DFT-HSE06 gives C₂₆H₄₀O₂ (P-1, No. 2) a calculated direct gap E_g^dir of 3.81 eV and a calculated band-gap energy (incl. SOC) of 3.81 eV.

DFT-HSE06 gives C₄H₃CuI₂N₂ (P2₁2₁2₁, No. 19) a calculated direct gap E_g^dir of 2.41 eV, a calculated band-gap energy (incl. SOC) of 1.96 eV and a calculated direct gap E_g,dir with spin-orbit coupling included of 2.35 eV.

DFT-r2SCAN gives Ba₃Ga₂Si₄ (C2/m, No. 12) a color coordinate L* of 65, a CIELAB a* (+ red, − green) of -4, a CIELAB b* of -4 and a chroma C* of 6.

DFT-r2SCAN gives V₃Ni₂Rh₃ (Immm, No. 71) a shear elastic modulus of 97.6 GPa, an elastic modulus of 257 GPa, a Poisson's ratio of 0.32, a density of 9.44 g/cm³, an inverse volume compressibility of 232 GPa and a Ranganathan–Ostoja-Starzewski anisotropy index of 0.81.

DFT-r2SCAN predicts that La2NiAu (P21/m) has a (ρλ)_max (worst transport axis) of 16.9 ×10⁻¹⁶ Ω m².

r2SCAN+rVV10 gives K₃Pm₂DyS₆ (C2/m, No. 12) a hole effective mass along the a axis of 0.67 m_e, a hole effective mass along b of 0.67 m_e and a hole effective mass perpendicular to the ab plane of 3.5 m_e.

DFT-r2SCAN predicts that Mg₂Ag₂Bi (P4/mbm, No. 127) has a calculated band gap E_g of 0.00 eV.

DFT-r2SCAN gives Y₂AgAu (P4/mmm, No. 123) a Drude plasma energy ħΩ_p of 5.09 eV, a root-mean-square Fermi velocity of 6.53 ×10⁵ m/s, a resistivity–mean free path product (ρλ) of 12.7 ×10⁻¹⁶ Ω m², a smallest intraband plasma frequency of 4.95 eV, a largest principal value of ω_p of 5.16 eV and an electrical resistivity times electron mean free path (ρ·λ) for transport along the best axis of 12.5 ×10⁻¹⁶ Ω m².

DFT-r2SCAN gives La₆CoRuSn₂ (I4/mmm, No. 139) a DOS at the Fermi level (SOC included) of 0.60 per eV per atom.

DFT-r2SCAN gives Ti₂FeCo₃ (R-3m, No. 166) an ε_2^inter(0.5 eV) of 83, an ε_2^inter(0.75 eV) of 59, an ε_2^inter(1 eV) of 49, an ε_2^inter(1.25 eV) of 45, an ε_2^inter(1.5 eV) of 34 and an ε_2^inter(2 eV) of 27.

r2SCAN shifted to the HSE06 gap predicts that K4Pm3AcO8 (R-3m) (remark: 4f levels left out) has a lowest photon energy with direct absorption coefficient α_dir ≥ 1 μm⁻¹ of 4.99 eV, a calculated energy difference ΔE (absorption onset minus band gap) of 0.07 eV, a lowest photon energy with direct absorption coefficient α_dir ≥ 10 μm⁻¹ of 5.53 eV, a direct optical absorption coefficient α at λ = 589 nm of 0.00 per μm and an ideal solar cell efficiency η (thickness L = 0.5 μm, direct absorption) of 0.0 %.

DFT-r2SCAN gives Ba2LaB18 (P4/mmm) a Ba 5p orbital occupancy per atom of 5.9, a normalized first moment of the occupied Ba 5p projected density of states about E_F of -12.91 eV, a La 5d orbital occupancy per atom of 1.6, a normalized first moment of the occupied La 5d projected density of states about E_F of -4.53 eV, a La 4f orbital occupancy per atom of 0.2 and a normalized first moment of the occupied La 4f projected density of states about E_F of -2.91 eV.

r2SCAN+rVV10 shifted to the HSE06 gap gives MnS6Br2 (C2/m) a lowest photon energy with direct absorption coefficient α_dir ≥ 1 μm⁻¹ of 3.07 eV, a calculated energy difference ΔE (absorption onset minus band gap) of 0.25 eV, a lowest photon energy with direct absorption coefficient α_dir ≥ 10 μm⁻¹ of 3.23 eV, a direct optical absorption coefficient α at λ = 589 nm of 0.00 per μm and an ideal solar cell efficiency η (thickness L = 0.5 μm, direct absorption) of 3.5 %.

r2SCAN + SOC predicts that AcAlH₆ (R-3m, No. 166) has a r2SCAN+SOC band gap of 3.11 eV.

DFT-r2SCAN gives Co₄Ga₃Sn (R-3m, No. 166) a Sn 5s orbital occupancy per atom of 1.2, a normalized first moment of the occupied Sn 5s projected density of states about E_F of -8.90 eV, a Sn 5p orbital occupancy per atom of 2.8 and a normalized first moment of the occupied Sn 5p projected density of states about E_F of -4.76 eV.

DFT-r2SCAN predicts that MoMn₃Pd₁₂ (P4/mmm, No. 123) has a Mo 4d partial density of states at the Fermi level per eV per Mo atom of 1.47, a Mn 3d partial density of states at the Fermi level per eV per Mn atom of 0.17 and a Pd 4d partial density of states at the Fermi level per eV per Pd atom of 0.54.

DFT-r2SCAN predicts that Hf2PdZn3 (Fmmm) has a Drude plasma energy ħΩ_p of 4.54 eV, a root-mean-square Fermi velocity of 4.22 ×10⁵ m/s, a resistivity–mean free path product (ρλ) of 10.8 ×10⁻¹⁶ Ω m², a smallest intraband plasma frequency of 3.19 eV, a largest principal value of ω_p of 6.14 eV and an electrical resistivity times electron mean free path (ρ·λ) for transport along the best axis of 6.05 ×10⁻¹⁶ Ω m².

r2SCAN+rVV10 predicts that InSbSe₃ (Cmc2₁, No. 36) has an average QTAIM atomic volume of In of 17.6 Å3, an average QTAIM atomic volume of Sb of 21.8 Å3 and an average QTAIM atomic volume of Se of 31.4 Å3.

r2SCAN+rVV10 predicts that Fr₂Ca₃I₈ (C2/m, No. 12) has a first-neighbor distance r(Ca–I) of 3.09 Å and a first-neighbor distance r(Fr–I) of 3.81 Å.

DFT-r2SCAN gives Mg2VN3 (Cmc21) a mean atoms-in-molecules (AIM) charge on Mg of 1.71 e, a mean atoms-in-molecules (AIM) charge on V of 1.99 e and a mean atoms-in-molecules (AIM) charge on N of -1.80 e.

DFT-r2SCAN gives Zr₂MoRu₅B₂ (P4/mbm, No. 127) a (ρλ)_max (worst transport axis) of 39.1 ×10⁻¹⁶ Ω m².

DFT-r2SCAN gives Ca₃PtSn₅ (P-62m, No. 189) an average QTAIM atomic volume of Ca of 15.0 Å3, an average QTAIM atomic volume of Pt of 27.5 Å3 and an average QTAIM atomic volume of Sn of 32.5 Å3.

DFT-r2SCAN predicts that CuAg₂Zn (P4mm, No. 99) has an average QTAIM atomic volume of Cu of 12.7 Å3, an average QTAIM atomic volume of Ag of 17.1 Å3 and an average QTAIM atomic volume of Zn of 12.7 Å3.

DFT-r2SCAN gives CeRu4As12 (Im-3) a normalized first moment of the occupied As 4s projected density of states about E_F of -10.89 eV, an As 4p orbital occupancy per atom of 3.3 and a normalized first moment of the occupied As 4p projected density of states about E_F of -3.36 eV.